wurtzite gallium nitride (space group P6₃mc), Sc_Ga–Nᵢ complex, charge +2, spin 1/2, about Cs symmetry, nucleus: Ga with 4 N at 1.91 to 2.01 Å, 4.54 Å from the atom with the most spin, mean of 2 alike
functional: DD-PBE0 on HSE06 geometries
remark: the isotropic part lacks core polarization
gallium-69 contact hyperfine constant: 7.84 MHz
⁶⁹Ga anisotropic hyperfine parameter b (A∥ = a + 2b): 1.24 MHz